| formula | space group | functional | density [g/cm³] | cohesive energy [eV/atom] |
|---|---|---|---|---|
| Hg9Ag2Sb4I8 | P-4, No. 81 | r²SCAN | 6.51 | 1.52 |